Simulation summary

* (101) surface of α-cristobalite SiO$_2$ with 4.9 Q³ silanols/nm², band of the O-H stretch of OH bonded to Al (one mode per cell) at the reacting site after the step Al-O-H* + HfCl4 → Al-O-HfCl3* + HCl (earlier: AlMe3 monomer binds at O-H and loses Me as CH4, then H2O replaces the grafted group's Me with OH, releasing CH4 (twice)), 1.6 nm² cell: r2SCAN+rVV10 (remark: not checked against measurements; the product may have lower forms) infrared intensity (per cell, field normal to the surface) 32 km/mol
* Si–H oxidation in SiH$_2$(GeH$_3$)–H (SiGe model cluster) by ClO⁻(aq), 3 further explicit waters, etchant at 1 mol/L, multistep oxidation: r2SCAN-D4/SMD//B3LYP-D4 (remark: this method missed its lab check; only the oxidant's O transfer was searched, and its Cl transfer may be much faster) Gibbs energy barrier at 25 °C (largest rise from the reactants or any minimum reached first) 42.3 kJ/mol, log10 of the Eyring rate per bond in s⁻¹ (25 °C, 1 mol/L of etchant) 5.4
* wurtzite AlN, ($\mathrm{B_{Al}}$ + $\mathrm{N_{i}}$) complex, charge 0, spin 1/2, about Cs symmetry, nucleus: Al with 4 N at 1.88 to 1.91 Å, 4.21 Å from the atom with the most spin, mean of 2 alike: HSE06 hybrid DFT (remark: the isotropic part lacks core polarization) isotropic ²⁷Al hyperfine coupling a 4.91 MHz, axial ²⁷Al hyperfine coupling b (A∥ = a + 2b) 0.58 MHz
* TiSi$_2$ (space group Cmcm), rhenium impurity atoms dissolved, rich limits set by the pure elements or spontaneous vacancies, ignoring other compounds: PBEsol on r2SCAN geometries (remark: not checked against measurements) equilibrium activation energy of diffusion as an interstitial, from its most stable site (Ti-rich) 5.53 eV, equilibrium activation energy of diffusion as an interstitial, from its most stable site (Si-rich) 5.64 eV
* amorphous oxide with a metal composition of In:Ga:Zn = 1:1:2, O atom (bonded to 1 Ga and 3 Zn; 2.75 Å from the defect) at an O vacancy (charge 0; the missing O was bonded to 2 Ga and 1 Zn; nearest metals Zn at 1.5 Å, Ga at 1.8 Å, Ga at 2.1 Å, Zn at 3.1 Å and Zn at 3.3 Å): HSE06 on r2SCAN geometries (remark: such values missed their lab check; a learned potential made the glass; includes a lasting rearrangement of the glass; the sign means little, as η is near 1) quadrupole coupling C_Q of ¹⁷O -2.97 MHz
* c-Si, ($\mathrm{Zn_{Si}}$ + $\mathrm{Co_{i}}$) complex, charge 0, spin 1/2, about Cs symmetry, nucleus: Si with 4 Si at 2.36 to 2.39 Å and 1 Co at 2.84 Å, 2.84 Å from the atom with the most spin: PBEsol on HSE06 geometries (remark: the ground state is unsure; may be spin-contaminated; the isotropic part lacks core polarization) isotropic ²⁹Si hyperfine coupling a -12.2 MHz, axial ²⁹Si hyperfine coupling b (A∥ = a + 2b) -1.32 MHz
* TiO$_2$(110) (rutile, clean surface), C atom (in C5HF6O2; bonded to H and 2 C) of reacted hexafluoroacetylacetone (enol) (split into C5HF6O2 (on Ti) and H (on O)), coverage 0.87 per nm²: HSE06 ΔSCF on r2SCAN+rVV10 geometries (remark: its lab check passed, but had no case like this; other products may be lower) core-level C 1s binding energy (from the vacuum level of the adsorbate-free surface, calibrated to one measured line) 290.52 eV
* (2×1)-reconstructed Ge(100) surface with each dimer atom capped by a single H, etch step (*Ge)GeI3 → *GeI + GeI2(g) (GeI2 leaving; once the site has reacted with 2 HI), 1.28 nm² cell: HSE06-D3(BJ)//r2SCAN+rVV10 (remark: r2SCAN+rVV10 missed its lab check on barriers) activation barrier 0.57 eV, overall barrier (largest rise from any state to a later one, desorption included) 1.32 eV
* In-Ga-O in the amorphous phase (In:Ga at. ratio 3:1), In atom (bonded to 5 O; to 6 O without the defect; 3.60 Å from the defect) at interstitial H (charge -1; as a hydroxyl; nearest metals In at 2.5 Å, In at 2.5 Å, In at 2.8 Å, In at 3.0 Å and In at 3.3 Å): r2SCAN meta-GGA (remark: such values missed their lab check, which had only other elements; a learned potential made the glass; it may ionize in a larger cell; metals trap two of the electrons, and in HSE06 such forms are almost never as stable as charge +1; includes a lasting rearrangement of the glass; the sign means little, as η is near 1) quadrupole coupling C_Q of ¹¹⁵In 139 MHz, field-gradient asymmetry η 0.94
* HfO$_2$, tetragonal, S.G. P42/nmc, cation sites 3.12% Si and 3.12% Ce, stress-free, one quasi-random Hf30SiCeO64 cell: r2SCAN+rVV10 (remark: not checked against measurements; the tetragonal cell is distorted, and is tetragonal only on average) shortest edge of the pseudocubic cell 5.053 Å, middle edge of the pseudocubic cell 5.073 Å, longest edge of the pseudocubic cell 5.200 Å
* layered hexagonal AlN alloyed with Mg and Hf (8.33% and 8.33% of the cation sublattice, respectively), flat layers imposed, clamped to the wurtzite phase's (0001) plane at +1% biaxial strain, one quasi-random Al40Mg4Hf4N48 cell: DFT (PBEsol) (remark: not checked against measurements) lattice constant a 3.212 Å, lattice constant c 4.414 Å
* CO/Ti$_5$Si$_3$(0001), Si/Ti-terminated surface, 1.44 nm² cell: optB88-vdW//rev-vdW-DF2 (remark: not checked against measurements; the surface itself rearranges; at best metastable in rev-vdW-DF2) mean adsorption energy per adsorbate (negative if bound) (15.3 per nm²) -0.87 eV
* Ge3N4 (space group P63/m), β-Si3N4-type structure, in tension along [0001], other stresses relaxed: r2SCAN meta-GGA distance between the Ge-N neighbours that the load stretches most (at 12.5% tensile strain) 1.949 Å, distance between the Ge-N neighbours that the load stretches most (at 15% tensile strain) 1.972 Å, distance between the Ge-N neighbours that the load stretches most (at 17.5% tensile strain) 1.995 Å, distance between the Ge-N neighbours that the load stretches most (at 20% tensile strain) 2.014 Å, distance between the Ge-N neighbours that the load stretches most (at 22.5% tensile strain) 2.034 Å, distance between the Ge-N neighbours that the load stretches most (at 25% tensile strain) 2.055 Å
* aqueous oxidation of the Ge-Ge bond of GeH-Ge at a corner of a ten-atom cage cut from germanium and capped with H, as on a (111) face (a cluster model of germanium) by HO2⁻, 3 further explicit waters, etchant at 1 mol/L, multistep oxidation: B3LYP-D4/C-PCM (remark: this method missed its lab check; ωB97M-V's barriers for Ge and SiGe are far above those from measured etch rates) Gibbs energy rise at 25 °C (between the two points that set ωB97M-V's barrier) 120.7 kJ/mol
* hydroxylated cubic bixbyite In$_2$O$_3$(111) (3.4 bridging OH/nm²), C atom (in C2H6In; bonded to 3 H and In; C-In 2.14 Å) of the adsorbed product of the step O-H* + InMe3 → O-InMe2* + CH4, coverage 0.56 per nm²: PBEsol ΔSCF on r2SCAN+rVV10 geometries (remark: its lab check passed, but had no case like this; the product may have lower forms) core-level C 1s binding energy (from the vacuum level of the adsorbate-free surface, calibrated to one measured line) 288.00 eV
* aqueous [Ge(C2H4O2)(OH)(H2O)]⁺, distorted trigonal pyramidal, singlet, ligand bound by 1 carboxyl O, protonated at carboxyl O; ligand, in any protonation state: acetate: ωB97M-V/SMD//B3LYP-D4 with no outer waters intrinsic atomic orbital charge on Ge 1.00 e, intrinsic atomic orbital charge on the acetate ligand 0.16 e, intrinsic atomic orbital charge on the hydroxide ligand -0.40 e, intrinsic atomic orbital charge on the water ligand 0.25 e, intrinsic atomic orbital charge on the most positive H 0.453 e
* a free-standing (0001) film of 6 cation layers cut from wurtzite (P63mc) GaN, 2×2 cell, with 2 × (F⁻ added on the positive face and H⁺ added on the negative face) per 35 Å² cell: r2SCAN on r2SCAN+rVV10 geometries (remark: not checked against measurements; unsure, as the film's gap is nearly or fully closed in r2SCAN+rVV10; includes the effect of the field from its faces' net charge) excess energy per surface area (mean of both faces, relative to the crystal and free HF at 0 K) 0.945 J/m², energy relative to the bulk wurtzite (P63mc) phase and free HF at 0 K 172.6 meV per cation, energy change from the bare film (per pair of charges put on the faces, taking up HF, negative if favorable) -5.157 eV
* clean amorphous Al$_2$O$_3$ surface, surface Al atom (bonded to 5 O; 2.4 Å below the adsorbate-free surface's top heavy atom) beside intact adsorbed MeOH, coverage 0.90 per nm²: r2SCAN ΔSCF on r2SCAN+rVV10 geometries (remark: one small patch, and a learned potential made the glass; at best metastable, as a reacted form is lower) core-level Al 2p3/2 binding-energy shift (relative to the substrate's own line) 0.28 eV, initial-state part of the Al 2p3/2 shift (relative to the substrate's own line) 0.14 eV, final-state (screening) part of the Al 2p3/2 shift (relative to the substrate's own line) 0.14 eV
* La on Si's site with added H near the interface of nitrided SiO2 on the polar faces of 4H-SiC, 2.9 Å into the 4H-SiC from interface 1, the Si face, (0001), of 4H-SiC against nitrided SiO2: HSE06 hybrid DFT (remark: one site in one model) net spin moment (charge state 0) 0.00 μB
* an O vacancy with added 2 H near the interface of HfO2 on Ge(001), 0.4 Å into the amorphous HfO2 from interface 1, the upper (001) face of Ge against HfO2: TASK (remark: one site in one model; the passivant doesn't stay bonded at the defect; includes a wider rearrangement of the stack; the same calculation in HSE06 missed its lab check) transition level above valence band of Ge (+2/0) 0.38 eV
* β-Si$_3$N$_4$(0001) with 6.0 NH$_2$/nm² and 6.0 NH/nm², band of the rock of NH2 bonded to Si (mixed with the antisymmetric Si-N stretch of NH bonded to two Si; the 3rd highest in wavenumber of 3 such; one mode per cell) at the reacting site before the step N-H* + N-Hf(NH2)3* → (N)2Hf(NH2)2* + NH3 (earlier: HfCl4 binds at N-H and loses Cl as HCl, then NH3 replaces the grafted group's Cl with NH2, releasing HCl (three times)), 1.5 nm² cell: r2SCAN+rVV10 (remark: such values missed their lab check in r2SCAN+rVV10; less sure, as it couples to atoms that were held) harmonic wavenumber 878 cm-1, harmonic wavenumber with D in place of H 707 cm-1
* ordered Hf$_{0.5}$Zr$_{0.5}$O$_2$ (space group P$\bar{1}$), $\mathrm{Pt_{i}}$, an ordered alloy: r2SCAN meta-GGA Bader charge of the Pt atom (defect charge +4) 1.42 e, Bader charge of the Pt atom (defect charge +2) 0.74 e, Bader charge of the Pt atom (defect charge 0) -0.07 e, Bader charge of the Pt atom (defect charge -2) -0.87 e
* gaseous SnH2(NHMe2), name: (dimethylamine)dihydridotin: binary-encounter-Bethe (BEB) theory on G0W0 levels//ωB97X-D3(BJ) (remark: not checked against measurements) electron energy at the peak of the ionization cross section 61 eV
* KNbO$_3$ with the perovskite structure, (111) film at 0% biaxial strain, space group R3m, pseudocubic axes a ≤ b ≤ c, single domain at 0 K and fixed strain: DFT-LDA (remark: the same calculation in r2SCAN+rVV10 missed its lab check; functionals give different space groups; seems to include a switch that may be irreversible; the cell is polar, so this may be a frozen ferroelectric's response) permittivity between fields of ±1 MV/cm (normal to the film) 197, polarization induced by 1 MV/cm (normal to the film, in the stiffer sense) 9.10 μC/cm², energy density stored at 1 MV/cm (normal to the film, in the stiffer sense) 4.96 J/cm³
* a free-standing (001) film of 6 cation layers cut from monoclinic (P21/c) HfO2, 2×1 cell, bare, doped with 1 Ca for Hf and 1 O vacancy per 53 Å² cell, dopants in the middle layers: r2SCAN on r2SCAN+rVV10 geometries (remark: not checked against measurements) solution energy (taking up rock-salt CaO and giving off monoclinic HfO2) 1.694 eV per Ca, magnitude of the change on doping in the vacuum-level step 0.28 eV
* a-Ga$_2$O$_3$, Ga atom (bonded to 4 O; 3.03 Å from the defect) at an O vacancy (charge +2; the missing O was bonded to 3 Ga; nearest metals Ga at 2.4 Å, Ga at 2.7 Å, Ga at 2.8 Å, Ga at 3.0 Å and Ga at 3.0 Å): LAK on r2SCAN geometries (remark: such values missed their lab check; a learned potential made the glass) quadrupole coupling C_Q of ⁷¹Ga 24.8 MHz
* amorphous TiSi2O6, reaction Si-O + NH3 → Si-NH2 + H-O of one molecule with one Si-O bond, at one 1.61 Å bond picked for a low product, with the attacked Si bonded to 4 O, and the leaving O to 1 Si and 1 Ti at an angle of 159° to the bond: r2SCAN+rVV10 (remark: barely checked against measurements; a learned potential made the glass; other bonds change too; probably about 0.2 eV too low, to judge by coupled cluster on molecules; the search is unsure in glasses with a metal; the highest of 3 saddles; includes a lasting rearrangement of the glass) transition-state energy (relative to the free gas and the empty glass) 0.00 eV
* HfF$_4$ surface with (100) orientation, ligand transfer F* + AlCl3 → Cl* + AlFCl2, which hands Cl to a top Hf atom (originally bonded to 6 F), 1.52 nm² cell: HSE06-D3(BJ)//r2SCAN+rVV10 (remark: not checked against measurements) energy of the most strongly bound state found (relative to the separated reactants) -2.01 eV, reaction energy (from the most strongly bound state found to the separated products) 2.00 eV
* thermal ALD of nickel on a Ni(111) surface from Ni(tmeda)Cl$_2$ (tmeda = N,N,N',N'-tetramethylethylenediamine) followed by HCOOH, doses: 10 Pa for 2 s then 100 Pa for 10 s, with 5 s purges, tmeda: tetramethylethylenediamine: a mean-field microkinetic model on optB88-vdW//rev-vdW-DF2 (worse than guessing on published processes) (remark: this model missed its lab check; the model has no sink for the precursor's carbon, so any that stays limits growth; no sign that the precursor is stable) highest temperature of the ALD window (scanned from 50 to 400 °C) 400 °C
* Ru (space group P6$_3$/mmc), Ni_Ru-O_i pair, 96-site supercell: PBEsol on rescaled r2SCAN geometries (remark: not checked against measurements; only an order of magnitude, with no vibrational entropy) log10 of the equilibrium pairing constant (the pairs' concentration over the product of the lone atoms', all per host atom, in dilute solution at 100 °C) 9.9, log10 of the equilibrium pairing constant (the pairs' concentration over the product of the lone atoms', all per host atom, in dilute solution at 400 °C) 5.5
* GeSe (amorphous), reaction Ge-Ge + CH3OH → Ge-OCH3 + H-Ge of one molecule with one Ge-Ge bond, at one 2.72 Å bond picked as typical, with the attacked Ge bonded to 2 Se and 1 Ge, and the leaving Ge to 2 Se and 2 Ge at angles of 114°, 115° and 127° to the bond: r2SCAN on r2SCAN+rVV10 geometries (remark: not checked against measurements; a learned potential made the glass; includes a lasting rearrangement of the glass) energy of the molecule beside the bond before it reacts (relative to the free gas and the empty glass) 0.96 eV
* amorphous Al$_2$O$_3$ capped with amorphous HfO$_2$, model's 3 O atoms bonded to two Al in the amorphous Al2O3 in a stack: PBEsol on HSE06 geometries (remark: atoms' shifts narrowly missed their lab check; one small model of the interface) mean initial-state O 1s binding-energy shift (relative to the mean line inside the amorphous Al2O3) -0.63 eV, lowest initial-state O 1s binding-energy shift (relative to the mean line inside the amorphous Al2O3) -0.85 eV, highest initial-state O 1s binding-energy shift (relative to the mean line inside the amorphous Al2O3) -0.34 eV